Simulation summary

Si in place of Ge at the interface of NiGe(001) on Ge(001), 1.03×10¹⁴ per cm²; DFT-r2SCAN (remark: the contact is strongly strained; an idealized interface; this method failed its lab check); interface segregation energy E$_{seg}$ with respect to bulk Ge -0.41 eV; segregation energy from bulk NiGe -0.08 eV; partition energy in NiGe relative to Ge -0.33 eV
C_Si at the GaP/Si(001) heterointerface, 0.84×10¹⁴ per cm²; DFT-r2SCAN; interface segregation energy E$_{seg}$ with respect to bulk Si -0.40 eV; band offset shift (GaP − Si) 0.02 eV
Si(001)/TiN(001) heterointerface with P atoms occupying Si sites, 1.35×10¹⁴ per cm²; DFT-HSE06 (remark: the reference site may not be converged; an idealized interface; the same calculation in r2SCAN failed its lab check); interface segregation energy E$_{seg}$ with respect to bulk Si -1.54 eV
(101)-oriented TiSi contact on (001)-oriented silicon, with selenium substituted for silicon at the interface, 1.69×10¹⁴ per cm²; DFT-HSE06 (remark: a nearly equal site gives another shift; an idealized interface; the same calculation in r2SCAN failed its lab check); interface segregation energy E$_{seg}$ with respect to bulk Si -1.59 eV; segregation energy from bulk TiSi -0.70 eV; partition energy in TiSi relative to Si -0.89 eV; n-type SBH modulation by the interfacial dopant, relative to the undoped contact -0.01 eV
Hf segregated at the SiO$_{2}$/Si(001) interface on the Si site, graded interface model, 1.69×10¹⁴ per cm²; DFT-HSE06 (remark: a nearly equal site gives another shift; an idealized interface; this method failed its lab check); interface segregation energy E$_{seg}$ with respect to bulk Si -3.74 eV; dopant-induced potential step at the SiO$_{2}$/Si interface (positive when SiO$_{2}$ bands rise relative to Si) 0.41 eV
P in place of Ge or Si at the interface of Ge on Si(110), 1.59×10¹⁴ per cm²; DFT-r2SCAN; interface segregation energy E$_{seg}$ with respect to bulk Si 0.03 eV; interface segregation energy E$_{seg}$ with respect to bulk Ge -0.07 eV; solute energy difference (germanium interior minus silicon interior) 0.10 eV
substitutional Sc impurity (Ga or In site) at the In$_{0.5}$Ga$_{0.5}$As/InP(001) interface, 1.43×10¹⁴ per cm²; DFT-r2SCAN; segregation energy from bulk InP -0.01 eV; segregation energy from bulk In$_{0.5}$Ga$_{0.5}$As -0.17 eV; ΔE for solute transfer (bulk InP → bulk In$_{0.5}$Ga$_{0.5}$As) 0.15 eV; change in the band offsets of In$_{0.5}$Ga$_{0.5}$As relative to InP 0.00 eV
platinum substitution for nickel at the NiGe(001)/Ge(001) interface, 1.03×10¹⁴ per cm²; DFT-HSE06 (remark: the contact is strongly strained; an idealized interface; the same calculation in r2SCAN failed its lab check); segregation energy from bulk NiGe -0.17 eV
N in place of As or P at the interface of In0.5Ga0.5P on GaAs(001), 1.56×10¹⁴ per cm²; DFT-HSE06; segregation energy from bulk GaAs -0.20 eV; segregation energy from bulk In$_{0.5}$Ga$_{0.5}$P -0.01 eV; ΔE for solute transfer (bulk GaAs → bulk In$_{0.5}$Ga$_{0.5}$P) -0.19 eV; change in the band offsets of In$_{0.5}$Ga$_{0.5}$P relative to GaAs 0.01 eV
(10$\bar{1}$1)-oriented Ti$_{5}$Si$_{3}$ contact on (001)-oriented silicon, with tin substituted for silicon at the interface, 0.56×10¹⁴ per cm²; DFT-r2SCAN (remark: another sort of site lies lower; the contact is strongly strained; an idealized interface; this method failed its lab check); interface segregation energy E$_{seg}$ with respect to bulk Si -0.37 eV; segregation energy from bulk Ti$_{5}$Si$_{3}$ -1.37 eV
Pd substituting for Ni at the NiSi(101)/Si(111) interface, 1.95×10¹⁴ per cm²; DFT-HSE06 (remark: a nearly equal site gives another shift; an idealized interface; the same calculation in r2SCAN failed its lab check); segregation energy from bulk NiSi -0.12 eV; n-type SBH modulation by the interfacial dopant, relative to the undoped contact -0.02 eV
(100)-oriented PtGe$_{2}$ contact on (001)-oriented germanium, with antimony substituted for germanium at the interface, 1.55×10¹⁴ per cm²; DFT-r2SCAN (remark: the contact is strongly strained; the reference site may not be converged; a lone dopant may differ; an idealized interface; this method failed its lab check); interface segregation energy E$_{seg}$ with respect to bulk Ge -1.34 eV; segregation energy from bulk PtGe$_{2}$ -0.76 eV; partition energy in PtGe$_{2}$ relative to Ge -0.58 eV